First-principles data

LaGa2Bi (P4/mmm) was studied in r²SCAN+rVV10, where its unscreened plasma energy of the conduction electrons equals 5.17 eV, its lowest principal unscreened plasma frequency equals 5.00 eV, its lowest bulk plasmon energy equals 13.11 eV, its plasmonic FOM (−Re ε/Im ε) at 633 nm equals 0.94, its percentage of solar radiation absorbed by an opaque slab equals 27 % and its visible light transmittance of a 10 nm film equals 21 %.